When orthorhombic Ba4 S1 Se1 Te2 (Pmm2, No. 25) is calculated with GGA-PBEsol, the volume is 37.6 Å³ per atom. We ran GGA-PBEsol on a neutral Ir vacancy (V$_{\mathrm{Ir}}$) in SrIrGe$_3$ (I4mm) (25-atom supercell) and found that its density of electronic states g(E) within roughly 0.4 eV on either side of the Fermi level is 0.370 states/eV per atom. We ran GGA-PBEsol on Co$_2$Ni$_4$Al$_9$ (R3) and found that its theoretical energy band gap is 0.00 eV. We ran r²SCAN+SOC on Y$_2$SiSe (I4$_1$/amd) (remark: doubtful: it includes the strain energy of another functional's geometry) and found that its formation energy is -1.55 eV/atom.